Relaxed structures from a DFT study of the etch step *SnBr2 + HBr(g) → *SnBr2-Br + H (on 1 O) (HBr splitting its H-Br bond; once the site has reacted with 2 HBr) on bare rutile SnO2(110)

They can include metastable forms, forms that only their symmetry keeps from distorting, and reference structures, such as a clean host or a free molecule. Many lattices were held, and may come from another functional. Learned potentials proposed many of the starting structures, and made any amorphous part.

A slab (2 Br, 2 H, 96 O and 48 Sn atoms), relaxed in r2SCAN+rVV10 with the first 72 atoms held:
148
Lattice="11.7086 0 0 4.0184 10.9974 0 0 0 27.5" pbc="T T F"
O 7.163 0.916 6
O 9.784 2.749 6
O 12.405 4.582 6
O 3.318 6.415 6
O 5.939 8.248 6
O 8.56 10.081 6
Sn 5.852 0 7.164
Sn 8.473 1.833 7.164
Sn 11.095 3.666 7.164
Sn 13.716 5.498 7.164
Sn 4.628 7.331 7.164
Sn 7.25 9.164 7.164
O 9.682 0.104 7.285
O 4.644 1.728 7.286
O 12.303 1.937 7.285
O 7.265 3.561 7.286
O 3.216 3.77 7.285
O 9.886 5.394 7.286
O 5.837 5.603 7.285
O 12.507 7.226 7.286
O 8.458 7.436 7.285
O 3.42 9.059 7.286
O 11.079 9.269 7.285
O 6.041 10.892 7.286
Sn 11.706 0 7.57
Sn 2.619 1.833 7.57
Sn 5.24 3.666 7.57
Sn 7.861 5.498 7.57
Sn 10.482 7.331 7.57
Sn 13.104 9.164 7.57
O 7.163 0.916 8.616
O 9.784 2.749 8.616
O 12.405 4.582 8.616
O 3.318 6.415 8.616
O 5.939 8.248 8.616
O 8.56 10.08 8.616
O 11.706 0 9.556
O 2.619 1.833 9.556
O 5.24 3.666 9.556
O 7.861 5.499 9.556
O 10.482 7.332 9.556
O 13.103 9.165 9.556
Sn 7.163 0.916 10.634
Sn 9.784 2.749 10.634
Sn 12.405 4.582 10.634
Sn 3.317 6.415 10.634
Sn 5.939 8.248 10.634
Sn 8.56 10.081 10.634
O 9.226 0.756 10.745
O 5.099 1.077 10.744
O 11.847 2.589 10.745
O 7.72 2.91 10.744
O 2.76 4.421 10.745
O 10.341 4.743 10.744
O 5.381 6.254 10.745
O 12.962 6.576 10.744
O 8.002 8.087 10.745
O 3.875 8.409 10.744
O 10.623 9.92 10.745
O 6.496 10.242 10.744
Sn 1.308 0.916 10.898
Sn 3.929 2.749 10.898
Sn 6.551 4.582 10.898
Sn 9.172 6.415 10.898
Sn 11.793 8.248 10.898
Sn 14.414 10.081 10.898
O 11.706 0 12.166
O 2.619 1.833 12.166
O 5.24 3.666 12.166
O 7.861 5.498 12.166
O 10.482 7.331 12.166
O 13.104 9.164 12.166
O 7.189 0.936 12.722
O 3.292 6.399 12.724
O 5.94 8.25 12.715
O 8.554 10.078 12.718
O 9.808 2.768 12.76
O 12.381 4.567 12.765
Sn 5.86 0.007 13.967
Sn 8.499 1.852 14.036
Sn 4.617 7.325 13.959
Sn 7.249 9.165 13.992
O 4.685 1.67 14.106
Sn 11.099 3.67 14.13
O 3.179 3.822 14.132
Sn 13.688 5.48 14.057
O 5.803 5.661 14.149
O 12.542 7.177 14.134
O 11.037 9.33 14.105
O 9.656 0.155 14.173
Sn 2.625 1.836 14.233
O 12.271 1.972 14.2
O 7.303 3.522 14.174
Sn 5.235 3.663 14.229
O 9.906 5.354 14.202
Sn 7.857 5.503 14.249
Sn 10.487 7.338 14.234
O 8.412 7.492 14.153
O 3.46 9.01 14.151
Sn 13.097 9.163 14.229
O 6.075 10.832 14.154
Sn 4.017 10.994 14.25
O 7.14 0.902 15.314
O 3.351 6.439 15.319
O 5.933 8.245 15.321
O 8.559 10.081 15.337
O 9.765 2.738 15.421
O 12.419 4.593 15.448
O 2.703 1.788 16.245
O 5.216 3.645 16.241
O 10.466 7.43 16.245
O 13.072 9.153 16.241
O 7.8 5.573 16.32
O 4.06 10.919 16.321
Sn 7.15 0.912 17.298
Sn 3.324 6.422 17.305
Sn 5.94 8.251 17.297
Sn 8.559 10.083 17.324
O 9.166 0.754 17.463
O 11.825 2.598 17.453
Sn 9.777 2.747 17.501
O 7.696 2.859 17.463
O 2.8 4.486 17.456
O 10.339 4.722 17.452
O 13.033 6.595 17.454
Sn 1.349 0.975 17.6
O 5.127 1.023 17.63
Sn 6.5 4.537 17.608
Sn 12.418 4.594 17.573
O 5.368 6.317 17.635
Sn 9.238 6.437 17.601
O 7.956 8.128 17.638
O 3.927 8.379 17.633
O 10.579 9.97 17.631
Sn 14.35 10.053 17.608
O 6.515 10.188 17.637
Sn 3.925 2.768 17.75
Sn 11.806 8.242 17.749
O 11.694 0.012 18.907
O 2.601 1.811 18.879
O 5.272 3.68 18.895
O 7.867 5.486 18.908
O 10.453 7.327 18.879
O 13.125 9.193 18.895
H 11.312 0.559 19.614
H 8.252 4.933 19.609
Br 9.586 2.613 20.066
Br 12.613 4.733 20.075

A slab (2 Br, 2 H, 96 O and 48 Sn atoms), relaxed in r2SCAN+rVV10 with the first 72 atoms held:
148
Lattice="11.7086 0 0 4.0184 10.9974 0 0 0 27.5" pbc="T T F"
O 7.163 0.916 6
O 9.784 2.749 6
O 12.405 4.582 6
O 3.318 6.415 6
O 5.939 8.248 6
O 8.56 10.081 6
Sn 5.852 0 7.164
Sn 8.473 1.833 7.164
Sn 11.095 3.666 7.164
Sn 13.716 5.498 7.164
Sn 4.628 7.331 7.164
Sn 7.25 9.164 7.164
O 9.682 0.104 7.285
O 4.644 1.728 7.286
O 12.303 1.937 7.285
O 7.265 3.561 7.286
O 3.216 3.77 7.285
O 9.886 5.394 7.286
O 5.837 5.603 7.285
O 12.507 7.226 7.286
O 8.458 7.436 7.285
O 3.42 9.059 7.286
O 11.079 9.269 7.285
O 6.041 10.892 7.286
Sn 11.706 0 7.57
Sn 2.619 1.833 7.57
Sn 5.24 3.666 7.57
Sn 7.861 5.498 7.57
Sn 10.482 7.331 7.57
Sn 13.104 9.164 7.57
O 7.163 0.916 8.616
O 9.784 2.749 8.616
O 12.405 4.582 8.616
O 3.318 6.415 8.616
O 5.939 8.248 8.616
O 8.56 10.08 8.616
O 11.706 0 9.556
O 2.619 1.833 9.556
O 5.24 3.666 9.556
O 7.861 5.499 9.556
O 10.482 7.332 9.556
O 13.103 9.165 9.556
Sn 7.163 0.916 10.634
Sn 9.784 2.749 10.634
Sn 12.405 4.582 10.634
Sn 3.317 6.415 10.634
Sn 5.939 8.248 10.634
Sn 8.56 10.081 10.634
O 9.226 0.756 10.745
O 5.099 1.077 10.744
O 11.847 2.589 10.745
O 7.72 2.91 10.744
O 2.76 4.421 10.745
O 10.341 4.743 10.744
O 5.381 6.254 10.745
O 12.962 6.576 10.744
O 8.002 8.087 10.745
O 3.875 8.409 10.744
O 10.623 9.92 10.745
O 6.496 10.242 10.744
Sn 1.308 0.916 10.898
Sn 3.929 2.749 10.898
Sn 6.551 4.582 10.898
Sn 9.172 6.415 10.898
Sn 11.793 8.248 10.898
Sn 14.414 10.081 10.898
O 11.706 0 12.166
O 2.619 1.833 12.166
O 5.24 3.666 12.166
O 7.861 5.498 12.166
O 10.482 7.331 12.166
O 13.104 9.164 12.166
O 7.161 0.898 12.704
O 9.824 2.767 12.737
O 3.296 6.381 12.738
O 5.942 8.241 12.717
O 8.574 10.079 12.727
O 12.405 4.55 12.771
Sn 8.466 1.821 13.935
Sn 5.862 0.005 14.017
Sn 4.623 7.305 13.973
Sn 7.268 9.148 13.979
O 4.687 1.669 14.111
O 7.292 3.513 14.114
Sn 11.112 3.683 14.121
Sn 13.699 5.475 14.079
O 5.797 5.649 14.125
O 12.555 7.168 14.102
O 8.43 7.482 14.148
O 3.469 8.983 14.117
O 11.059 9.342 14.106
O 6.101 10.825 14.128
O 9.679 0.15 14.192
Sn 2.631 1.824 14.246
Sn 5.242 3.657 14.247
O 3.181 3.805 14.179
O 9.914 5.347 14.18
Sn 7.856 5.489 14.245
Sn 10.504 7.34 14.219
Sn 13.111 9.152 14.235
O 12.261 1.962 14.256
Sn 4.046 10.953 14.258
O 7.153 0.962 15.325
O 9.623 2.782 15.303
O 5.956 8.231 15.317
O 3.369 6.391 15.37
O 8.567 10.072 15.35
O 12.423 4.619 15.476
H 9.778 2.206 16.078
O 10.525 7.496 16.21
O 13.154 9.039 16.237
O 2.748 1.734 16.274
O 5.257 3.661 16.279
O 7.723 5.625 16.281
O 4.235 10.718 16.316
O 10.238 4.79 17.192
Sn 7.34 0.989 17.338
Sn 5.993 8.171 17.288
Sn 8.71 10.078 17.331
O 9.273 0.674 17.356
Br 11.461 2.365 17.443
Sn 3.388 6.343 17.363
Sn 9.238 6.51 17.495
O 5.243 1.044 17.611
O 13.102 6.631 17.643
O 8.018 8.118 17.592
O 3.979 8.297 17.628
O 10.692 10.011 17.638
Sn 14.406 10.018 17.597
Sn 1.572 0.716 17.666
O 2.7 4.461 17.682
Sn 6.607 4.502 17.687
Sn 12.283 4.8 17.653
O 5.437 6.264 17.728
O 6.682 10.062 17.72
Sn 3.971 2.755 17.768
O 7.887 2.895 17.79
Sn 11.859 8.295 17.772
O 10.488 7.335 18.819
O 2.708 1.723 18.921
O 5.269 3.711 18.923
O 8.158 5.321 18.895
O 13.206 9.183 18.927
O 4.197 10.735 18.941
Sn 9.587 3.851 18.995
O 11.454 4.468 19.476
H 11.581 0.217 19.724
Br 9.151 2.178 20.761

A slab (2 Br, 2 H, 96 O and 48 Sn atoms), relaxed in r2SCAN+rVV10 with the first 72 atoms held:
148
Lattice="11.7086 0 0 4.0184 10.9974 0 0 0 27.5" pbc="T T F"
O 7.16 0.92 6
O 9.78 2.75 6
O 12.41 4.58 6
O 3.32 6.41 6
O 5.94 8.25 6
O 8.56 10.08 6
Sn 5.85 0 7.16
Sn 8.47 1.83 7.16
Sn 11.09 3.67 7.16
Sn 2.011 5.5 7.16
Sn 4.63 7.33 7.16
Sn 7.25 9.16 7.16
O 9.68 0.1 7.29
O 4.64 1.73 7.29
O 12.3 1.94 7.29
O 7.26 3.56 7.29
O 3.22 3.77 7.29
O 9.89 5.39 7.29
O 5.84 5.6 7.29
O 12.51 7.23 7.29
O 8.46 7.44 7.29
O 3.42 9.06 7.29
O 11.08 9.27 7.29
O 6.04 10.89 7.29
Sn 0.001 0 7.57
Sn 2.62 1.83 7.57
Sn 5.24 3.67 7.57
Sn 7.86 5.5 7.57
Sn 10.48 7.33 7.57
Sn 13.1 9.16 7.57
O 7.16 0.92 8.62
O 9.78 2.75 8.62
O 12.41 4.58 8.62
O 3.32 6.41 8.62
O 5.94 8.25 8.62
O 8.56 10.08 8.62
O 0.001 0 9.56
O 2.62 1.83 9.56
O 5.24 3.67 9.56
O 7.86 5.5 9.56
O 10.48 7.33 9.56
O 13.1 9.16 9.56
Sn 7.16 0.92 10.63
Sn 9.78 2.75 10.63
Sn 12.4 4.58 10.63
Sn 3.32 6.42 10.63
Sn 5.94 8.25 10.63
Sn 8.56 10.08 10.63
O 9.23 0.76 10.75
O 5.1 1.08 10.74
O 11.85 2.59 10.75
O 7.72 2.91 10.74
O 2.76 4.42 10.75
O 10.34 4.74 10.74
O 5.38 6.25 10.75
O 12.96 6.58 10.74
O 8 8.09 10.75
O 3.87 8.41 10.74
O 10.62 9.92 10.75
O 6.5 10.24 10.74
Sn 1.31 0.92 10.9
Sn 3.93 2.75 10.9
Sn 6.55 4.58 10.9
Sn 9.17 6.42 10.9
Sn 11.79 8.25 10.9
Sn 14.41 10.08 10.9
O 0.001 0 12.17
O 2.62 1.83 12.17
O 5.24 3.67 12.17
O 7.86 5.5 12.17
O 10.48 7.33 12.17
O 13.1 9.16 12.17
O 7.162 0.916 12.715
O 9.816 2.746 12.727
O 3.29 6.392 12.735
O 5.935 8.25 12.714
O 8.569 10.091 12.726
O 12.41 4.572 12.75
Sn 5.861 0.013 14.021
Sn 8.463 1.838 13.97
Sn 4.614 7.317 13.971
Sn 7.258 9.162 13.979
O 4.684 1.673 14.124
O 7.286 3.522 14.146
Sn 11.112 3.697 14.057
Sn 13.698 5.487 14.076
O 5.784 5.656 14.115
O 12.548 7.176 14.119
O 8.418 7.498 14.141
O 3.454 8.991 14.115
O 11.051 9.346 14.106
O 6.089 10.83 14.143
O 9.672 0.172 14.214
O 12.251 1.967 14.23
O 3.171 3.81 14.171
O 9.904 5.365 14.161
Sn 7.839 5.514 14.232
Sn 10.494 7.348 14.222
Sn 13.102 9.165 14.246
Sn 2.622 1.828 14.251
Sn 5.231 3.665 14.25
Sn 4.034 10.961 14.277
O 9.676 2.833 15.285
O 5.949 8.227 15.314
O 7.174 0.942 15.351
O 12.411 4.599 15.443
O 3.367 6.39 15.366
O 8.566 10.071 15.35
H 9.367 3.432 15.995
O 10.491 7.482 16.214
O 2.724 1.73 16.278
O 5.232 3.658 16.279
O 7.713 5.605 16.268
O 13.118 9.075 16.252
O 4.204 10.67 16.335
O 10.177 4.735 17.145
Br 11.366 2.286 17.332
Sn 5.97 8.16 17.287
Sn 8.69 10.057 17.333
Sn 7.333 0.95 17.369
Sn 3.354 6.32 17.362
Sn 9.213 6.483 17.501
O 13.05 6.561 17.542
O 5.237 1.021 17.613
Sn 12.26 4.71 17.595
O 7.993 8.097 17.605
O 3.963 8.264 17.637
O 9.209 0.591 17.699
Sn 1.531 0.714 17.677
O 7.9 2.894 17.697
O 2.689 4.428 17.68
Sn 6.583 4.489 17.683
O 5.416 6.241 17.715
O 10.664 9.963 17.665
Sn 14.385 9.966 17.662
O 6.659 10.059 17.699
Sn 3.958 2.729 17.768
Sn 11.838 8.24 17.774
O 10.478 7.263 18.823
O 2.687 1.708 18.925
O 5.275 3.663 18.923
O 8.14 5.285 18.885
Sn 9.557 3.787 18.972
O 13.243 8.984 18.951
O 4.194 10.701 18.973
O 11.434 4.391 19.414
H 11.573 0.191 19.748
Br 9.037 2.257 20.829

A slab (2 Br, 2 H, 96 O and 48 Sn atoms), relaxed in r2SCAN+rVV10 with the first 72 atoms held:
148
Lattice="11.7086 0 0 4.0184 10.9974 0 0 0 30" pbc="T T F"
O 7.16 0.92 6
O 9.78 2.75 6
O 12.41 4.58 6
O 3.32 6.41 6
O 5.94 8.25 6
O 8.56 10.08 6
Sn 5.85 0 7.16
Sn 8.47 1.83 7.16
Sn 11.09 3.67 7.16
Sn 2.011 5.5 7.16
Sn 4.63 7.33 7.16
Sn 7.25 9.16 7.16
O 9.68 0.1 7.29
O 4.64 1.73 7.29
O 12.3 1.94 7.29
O 7.26 3.56 7.29
O 3.22 3.77 7.29
O 9.89 5.39 7.29
O 5.84 5.6 7.29
O 12.51 7.23 7.29
O 8.46 7.44 7.29
O 3.42 9.06 7.29
O 11.08 9.27 7.29
O 6.04 10.89 7.29
Sn 0.001 0 7.57
Sn 2.62 1.83 7.57
Sn 5.24 3.67 7.57
Sn 7.86 5.5 7.57
Sn 10.48 7.33 7.57
Sn 13.1 9.16 7.57
O 7.16 0.92 8.62
O 9.78 2.75 8.62
O 12.41 4.58 8.62
O 3.32 6.41 8.62
O 5.94 8.25 8.62
O 8.56 10.08 8.62
O 0.001 0 9.56
O 2.62 1.83 9.56
O 5.24 3.67 9.56
O 7.86 5.5 9.56
O 10.48 7.33 9.56
O 13.1 9.16 9.56
Sn 7.16 0.92 10.63
Sn 9.78 2.75 10.63
Sn 12.4 4.58 10.63
Sn 3.32 6.42 10.63
Sn 5.94 8.25 10.63
Sn 8.56 10.08 10.63
O 5.1 1.08 10.74
O 7.72 2.91 10.74
O 10.34 4.74 10.74
O 12.96 6.58 10.74
O 3.87 8.41 10.74
O 6.5 10.24 10.74
O 9.23 0.76 10.75
O 11.85 2.59 10.75
O 2.76 4.42 10.75
O 5.38 6.25 10.75
O 8 8.09 10.75
O 10.62 9.92 10.75
Sn 1.31 0.92 10.9
Sn 3.93 2.75 10.9
Sn 6.55 4.58 10.9
Sn 9.17 6.42 10.9
Sn 11.79 8.25 10.9
Sn 14.41 10.08 10.9
O 0.001 0 12.17
O 2.62 1.83 12.17
O 5.24 3.67 12.17
O 7.86 5.5 12.17
O 10.48 7.33 12.17
O 13.1 9.16 12.17
O 7.164 0.916 12.716
O 9.818 2.745 12.728
O 3.292 6.392 12.734
O 5.937 8.25 12.715
O 8.569 10.091 12.727
O 12.41 4.572 12.75
Sn 5.862 0.012 14.019
Sn 8.465 1.838 13.972
Sn 4.616 7.317 13.972
Sn 7.26 9.162 13.98
O 4.685 1.673 14.127
O 7.288 3.522 14.149
Sn 11.113 3.696 14.059
Sn 13.699 5.486 14.071
O 5.785 5.655 14.118
O 12.55 7.175 14.12
O 8.42 7.497 14.143
O 3.455 8.991 14.118
O 11.052 9.346 14.106
O 6.09 10.83 14.146
O 9.673 0.172 14.217
O 12.253 1.967 14.232
O 3.173 3.809 14.173
O 9.905 5.364 14.162
Sn 7.84 5.514 14.237
Sn 10.496 7.348 14.224
Sn 13.103 9.164 14.249
Sn 2.623 1.827 14.255
Sn 5.232 3.664 14.254
Sn 4.035 10.961 14.279
O 7.175 0.941 15.349
O 9.678 2.832 15.287
O 5.951 8.226 15.316
O 12.414 4.599 15.44
O 3.368 6.388 15.361
O 8.568 10.07 15.352
H 9.367 3.432 15.996
O 10.492 7.483 16.216
O 2.725 1.731 16.282
O 5.235 3.66 16.283
O 7.714 5.607 16.274
O 13.12 9.075 16.254
O 4.208 10.673 16.336
O 10.179 4.737 17.142
Br 11.369 2.286 17.334
Sn 5.973 8.16 17.289
Sn 8.692 10.057 17.335
Sn 7.335 0.95 17.365
Sn 3.357 6.321 17.355
Sn 9.216 6.484 17.506
O 13.052 6.563 17.537
O 5.239 1.022 17.613
Sn 12.263 4.712 17.587
O 7.995 8.098 17.611
O 3.965 8.264 17.632
O 9.212 0.591 17.693
Sn 1.535 0.716 17.683
O 7.902 2.894 17.699
O 2.692 4.429 17.676
Sn 6.586 4.49 17.691
O 5.418 6.242 17.719
O 10.667 9.965 17.666
Sn 14.388 9.967 17.659
O 6.661 10.06 17.702
Sn 3.96 2.73 17.77
Sn 11.841 8.242 17.778
O 10.48 7.266 18.827
O 2.69 1.71 18.929
O 5.276 3.663 18.929
O 8.145 5.283 18.889
Sn 9.566 3.788 18.969
O 13.248 8.986 18.952
O 4.196 10.701 18.973
O 11.441 4.4 19.409
H 11.573 0.189 19.75
Br 9.053 2.252 20.823

A slab (3 Br, 3 H, 96 O and 48 Sn atoms), relaxed in r2SCAN+rVV10 with the first 72 atoms held:
150
Lattice="11.7086 0 0 4.0184 10.9974 0 0 0 30" pbc="T T F"
O 7.16 0.92 6
O 9.78 2.75 6
O 12.41 4.58 6
O 3.32 6.41 6
O 5.94 8.25 6
O 8.56 10.08 6
Sn 5.85 0 7.16
Sn 8.47 1.83 7.16
Sn 11.09 3.67 7.16
Sn 2.011 5.5 7.16
Sn 4.63 7.33 7.16
Sn 7.25 9.16 7.16
O 9.68 0.1 7.29
O 4.64 1.73 7.29
O 12.3 1.94 7.29
O 7.26 3.56 7.29
O 3.22 3.77 7.29
O 9.89 5.39 7.29
O 5.84 5.6 7.29
O 12.51 7.23 7.29
O 8.46 7.44 7.29
O 3.42 9.06 7.29
O 11.08 9.27 7.29
O 6.04 10.89 7.29
Sn 0.001 0 7.57
Sn 2.62 1.83 7.57
Sn 5.24 3.67 7.57
Sn 7.86 5.5 7.57
Sn 10.48 7.33 7.57
Sn 13.1 9.16 7.57
O 7.16 0.92 8.62
O 9.78 2.75 8.62
O 12.41 4.58 8.62
O 3.32 6.41 8.62
O 5.94 8.25 8.62
O 8.56 10.08 8.62
O 0.001 0 9.56
O 2.62 1.83 9.56
O 5.24 3.67 9.56
O 7.86 5.5 9.56
O 10.48 7.33 9.56
O 13.1 9.16 9.56
Sn 7.16 0.92 10.63
Sn 9.78 2.75 10.63
Sn 12.4 4.58 10.63
Sn 3.32 6.42 10.63
Sn 5.94 8.25 10.63
Sn 8.56 10.08 10.63
O 5.1 1.08 10.74
O 7.72 2.91 10.74
O 10.34 4.74 10.74
O 12.96 6.58 10.74
O 3.87 8.41 10.74
O 6.5 10.24 10.74
O 9.23 0.76 10.75
O 11.85 2.59 10.75
O 2.76 4.42 10.75
O 5.38 6.25 10.75
O 8 8.09 10.75
O 10.62 9.92 10.75
Sn 1.31 0.92 10.9
Sn 3.93 2.75 10.9
Sn 6.55 4.58 10.9
Sn 9.17 6.42 10.9
Sn 11.79 8.25 10.9
Sn 14.41 10.08 10.9
O 0.001 0 12.17
O 2.62 1.83 12.17
O 5.24 3.67 12.17
O 7.86 5.5 12.17
O 10.48 7.33 12.17
O 13.1 9.16 12.17
O 7.167 0.931 12.709
O 3.282 6.412 12.726
O 5.938 8.259 12.712
O 8.558 10.093 12.718
O 9.799 2.772 12.759
O 12.372 4.58 12.769
Sn 5.86 0.02 13.994
Sn 8.464 1.835 14.007
Sn 4.614 7.329 13.965
Sn 7.254 9.173 13.986
O 4.68 1.686 14.146
Sn 11.086 3.683 14.109
O 3.16 3.823 14.136
Sn 13.69 5.488 14.054
O 5.788 5.667 14.095
O 12.547 7.177 14.142
O 11.045 9.338 14.077
O 9.666 0.165 14.17
Sn 2.614 1.843 14.25
O 12.244 1.983 14.232
O 7.283 3.516 14.15
O 9.908 5.368 14.243
Sn 7.835 5.501 14.215
Sn 10.497 7.359 14.207
O 8.424 7.497 14.158
O 3.455 9.004 14.154
O 6.078 10.843 14.166
Sn 5.223 3.679 14.276
Sn 13.098 9.175 14.254
Sn 4.019 10.987 14.283
O 7.188 0.866 15.327
O 3.366 6.388 15.336
O 5.945 8.24 15.311
O 8.571 10.09 15.327
O 9.718 2.741 15.382
O 12.407 4.581 15.461
H 9.255 3.057 16.201
O 7.742 5.582 16.232
O 10.526 7.504 16.218
O 2.664 1.834 16.272
O 5.169 3.769 16.295
O 13.078 9.148 16.263
O 4.111 10.854 16.349
Sn 7.325 0.985 17.349
Sn 3.406 6.37 17.324
Sn 9.151 6.529 17.344
Sn 5.971 8.224 17.291
Sn 8.651 10.137 17.313
O 7.79 2.904 17.362
Sn 12.383 4.735 17.548
O 13.084 6.624 17.47
O 8.001 8.186 17.522
O 5.227 1.06 17.563
O 3.954 8.326 17.565
O 6.611 10.144 17.633
Sn 1.468 0.825 17.65
O 2.745 4.494 17.719
O 10.367 4.949 17.687
O 5.449 6.294 17.704
O 10.622 9.966 17.697
Sn 14.355 10.011 17.686
O 9.175 0.612 17.807
Sn 3.997 2.773 17.762
Sn 6.667 4.495 17.761
Sn 11.819 8.261 17.775
Br 11.316 2.469 17.994
O 2.725 1.731 18.894
O 8.087 5.611 18.873
O 10.382 7.275 18.865
O 5.307 3.689 18.955
O 13.228 8.96 18.967
O 4.21 10.664 18.967
O 12.079 4.956 19.674
H 11.617 0.114 19.776
Sn 9.985 5.342 19.859
H 12.644 5.538 20.198
Br 9.31 3.098 20.741
Br 9.966 6.6 21.997

A slab (3 Br, 3 H, 96 O and 48 Sn atoms), relaxed in r2SCAN+rVV10 with the first 72 atoms held:
150
Lattice="11.7086 0 0 4.0184 10.9974 0 0 0 30" pbc="T T F"
O 7.16 0.92 6
O 9.78 2.75 6
O 12.41 4.58 6
O 3.32 6.41 6
O 5.94 8.25 6
O 8.56 10.08 6
Sn 5.85 0 7.16
Sn 8.47 1.83 7.16
Sn 11.09 3.67 7.16
Sn 2.011 5.5 7.16
Sn 4.63 7.33 7.16
Sn 7.25 9.16 7.16
O 9.68 0.1 7.29
O 4.64 1.73 7.29
O 12.3 1.94 7.29
O 7.26 3.56 7.29
O 3.22 3.77 7.29
O 9.89 5.39 7.29
O 5.84 5.6 7.29
O 12.51 7.23 7.29
O 8.46 7.44 7.29
O 3.42 9.06 7.29
O 11.08 9.27 7.29
O 6.04 10.89 7.29
Sn 0.001 0 7.57
Sn 2.62 1.83 7.57
Sn 5.24 3.67 7.57
Sn 7.86 5.5 7.57
Sn 10.48 7.33 7.57
Sn 13.1 9.16 7.57
O 7.16 0.92 8.62
O 9.78 2.75 8.62
O 12.41 4.58 8.62
O 3.32 6.41 8.62
O 5.94 8.25 8.62
O 8.56 10.08 8.62
O 0.001 0 9.56
O 2.62 1.83 9.56
O 5.24 3.67 9.56
O 7.86 5.5 9.56
O 10.48 7.33 9.56
O 13.1 9.16 9.56
Sn 7.16 0.92 10.63
Sn 9.78 2.75 10.63
Sn 12.4 4.58 10.63
Sn 3.32 6.42 10.63
Sn 5.94 8.25 10.63
Sn 8.56 10.08 10.63
O 5.1 1.08 10.74
O 7.72 2.91 10.74
O 10.34 4.74 10.74
O 12.96 6.58 10.74
O 3.87 8.41 10.74
O 6.5 10.24 10.74
O 9.23 0.76 10.75
O 11.85 2.59 10.75
O 2.76 4.42 10.75
O 5.38 6.25 10.75
O 8 8.09 10.75
O 10.62 9.92 10.75
Sn 1.31 0.92 10.9
Sn 3.93 2.75 10.9
Sn 6.55 4.58 10.9
Sn 9.17 6.42 10.9
Sn 11.79 8.25 10.9
Sn 14.41 10.08 10.9
O 0.001 0 12.17
O 2.62 1.83 12.17
O 5.24 3.67 12.17
O 7.86 5.5 12.17
O 10.48 7.33 12.17
O 13.1 9.16 12.17
O 7.168 0.916 12.709
O 9.819 2.744 12.728
O 12.407 4.568 12.746
O 3.329 6.395 12.74
O 5.949 8.235 12.749
O 8.551 10.056 12.733
Sn 5.857 0.004 13.988
Sn 8.467 1.832 13.968
Sn 13.706 5.488 14.045
Sn 4.636 7.326 14.043
O 4.683 1.666 14.088
O 7.289 3.516 14.142
Sn 11.116 3.692 14.058
O 12.56 7.177 14.082
O 3.455 8.994 14.125
Sn 7.245 9.143 14.058
O 11.06 9.345 14.104
O 9.674 0.173 14.222
O 12.252 1.967 14.237
Sn 5.227 3.65 14.231
O 3.168 3.802 14.169
O 9.908 5.359 14.169
Sn 7.843 5.506 14.232
O 5.793 5.641 14.164
Sn 10.512 7.346 14.201
O 8.433 7.481 14.192
O 6.087 10.831 14.157
Sn 2.626 1.82 14.253
Sn 13.11 9.16 14.253
Sn 4.038 10.957 14.284
O 7.174 0.945 15.347
O 9.667 2.838 15.289
O 3.323 6.385 15.345
O 8.592 10.108 15.332
O 12.405 4.61 15.439
O 5.943 8.229 15.424
H 9.333 3.449 15.975
O 5.234 3.542 16.247
O 10.609 7.432 16.187
O 2.726 1.734 16.282
O 7.775 5.514 16.294
O 13.116 9.083 16.263
O 4.19 10.691 16.346
O 10.158 4.723 17.191
Br 11.379 2.272 17.294
Sn 3.343 6.316 17.333
Sn 8.72 10.057 17.311
Sn 7.348 0.94 17.36
Sn 9.27 6.513 17.407
O 8.075 8.102 17.367
O 5.378 6.148 17.481
Sn 5.991 8.132 17.506
O 5.267 1.02 17.642
Sn 6.521 4.445 17.576
Sn 12.289 4.689 17.582
O 13.046 6.546 17.585
O 3.926 8.237 17.596
O 10.691 9.954 17.643
O 6.725 10.082 17.637
Sn 1.557 0.685 17.673
O 7.924 2.924 17.732
O 2.696 4.41 17.657
Sn 14.392 9.949 17.669
O 9.217 0.604 17.753
Sn 3.949 2.704 17.781
Sn 11.856 8.236 17.796
O 10.457 7.255 18.81
O 2.661 1.72 18.936
O 5.292 3.653 18.905
Sn 9.638 3.663 18.932
O 8.134 5.306 18.937
O 4.222 10.68 18.934
O 13.235 9.002 18.975
O 11.47 4.349 19.409
H 7.837 5.813 19.72
H 4.077 10.92 19.857
Br 6.275 7.872 20.054
Br 8.95 2.399 20.916
